Calculated properties

Nb2AlC MAX phase (P63/mmc), Sn substituting for Al, 1 in 8 by PBEsol => substitution energy 0.13 eV